Computed values

PBE gives AlMn2TlZr2 (Cmcm, #63) a magnetic moment of 0.00 Bohr magnetons per atom.
r2SCAN predicts that Ca2P2S6 (P21/c, #14) has an atomic volume of 22.2 Å^3/atom.
r2SCAN predicts that NaMgF3 (Pnma) has a magnetic moment of 0.00 Bohr magnetons per atom.
PBE gives La2HgMnO6 (P21/c) a formation energy per atom of -2.28 eV atom⁻¹.
PBE gives cesium orthovanadate (Cs3VO4) (Pmn21, #31) a magnetic moment of 0.00 Bohr magnetons per atom.
r2SCAN predicts that KNa3Mg4F12 (Im-3) has a mass density of 3.11 g/cm3 and a cohesive energy E_c of 4.60 eV atom⁻¹.
r²SCAN+rVV10 predicts that LaCdAsO (P4/nmm) has a mass density of 6.95 g/cm3, a signed distance to the hull of all other phases (positive above) of -96 meV/atom and a cohesive energy E_c of 4.91 eV atom⁻¹.
r2SCAN predicts that CsKFe2O4 (P2221) has a calculated lowest direct bandgap of 2.60 eV.
r²SCAN+U+rVV10 predicts that Cl2Co2O5Sr3 (Immm, #71) has a formation energy per atom of -2.30 eV atom⁻¹.
PBE predicts that nickel germanate (Ni2GeO4) (Fd-3m, #227) has an atomic volume of 10.3 Å^3/atom.
r2SCAN gives FePd6C (R-3) a magnetic moment of 0.46 Bohr magnetons per atom.
r2SCAN gives CGd5Ge3 (P63/mcm, #193) an atomic volume of 23.3 Å^3/atom.
r2SCAN predicts that AlOsU (Cmcm, #63) has an atomic volume of 17.6 Å^3/atom.
r2SCAN predicts that Na3GdO2(O2) (P63/mmc) has a formation energy per atom of -2.04 eV atom⁻¹.
PBEsol, harmonic predicts that RbLaS2 (R-3m) has a minimum PBEsol ω_opt at Γ (< 0 if imaginary) of 68 cm-1, a highest Γ-point phonon frequency without LO-TO splitting (PBEsol) of 238 cm-1, a lowest phonon frequency at cell-doubling q-points (PBEsol, negative if imaginary) of 39 cm-1, a largest imaginary phonon frequency from PBEsol (shown as negative, 0 if none) of 0 cm-1, an ω_max (PBEsol phonons) of 279 cm-1 and a centroid of the PBEsol phonon density of states of 142 cm-1.
r2SCAN gives Ca4NiO5 (R-3m, #166) an atomic volume of 12.6 Å^3/atom.
r2SCAN gives HgCdP8 (P-1) a mass density of 4.41 g/cm3 and a cohesive energy E_c of 2.92 eV atom⁻¹.
r2SCAN gives delta′-LiAl3 (Pm-3m) a mass density of 2.28 g/cm3, a signed distance to the hull of all other phases (positive above) of 13 meV/atom, a cohesive energy E_c of 3.17 eV atom⁻¹ and an electronic density of states at the Fermi level N(E_F) of 0.30 per eV per atom.
r²SCAN+U predicts that Fe2LaO6Sr (R-3, #148) has a mass density of 6.12 g/cm3, a signed distance to the hull of all other phases (positive above) of -2 meV/atom and an electronic density of states at the Fermi level N(E_F) of 0.02 per eV per atom.
r2SCAN gives Ga4YYb (P6/mmm, #191) an atomic volume of 21.1 Å^3/atom.
r2SCAN gives Os2Si (Fm-3m, #225) a magnetic moment of 0.00 Bohr magnetons per atom.
HSE06 predicts that LiSrTaO4 (P4/nmm) has a calculated energy band gap of 3.63 eV.
r²SCAN+rVV10 gives Tl2SnTe2 (P1) an atomic volume of 33.5 Å^3/atom.
HSE06 predicts that Ba2TcO4 (Pbam) has a formation energy per atom of -2.19 eV atom⁻¹.